First-principles data

Compound; Space group; Theory; m_e* [m₀]
KNaBa2(BO3)2; C2/m, #12; r2SCAN meta-GGA; 0.65
Rb4Pa3PuS12; Im-3m, #229; r2SCAN+rVV10; 7.00
TlCoIrCl6; C2, #5; r2SCAN+U+rVV10; 30.00
SrPdO3; P63mc, #186; r2SCAN meta-GGA; 2.40
GeVSe3; P-1, #2; r2SCAN+rVV10; 6.00
La2Cd2AsPO2; P4mm, #99; r2SCAN meta-GGA; 0.46
Ba3Rh2WO9; P63/mmc, #194; r2SCAN meta-GGA; 2.20
Cs3AgMg2Br8; P-3m1, #164; r2SCAN+rVV10; 0.42
Rb2AgF6; I4/mmm, #139; r2SCAN meta-GGA; 3.10
Ba3CaRhO6; R-3c, #167; r2SCAN meta-GGA; 5.40
KAsP2O8; R-3, #148; r2SCAN meta-GGA; 1.40
LiInSeS; I212121; r2SCAN meta-GGA; 0.30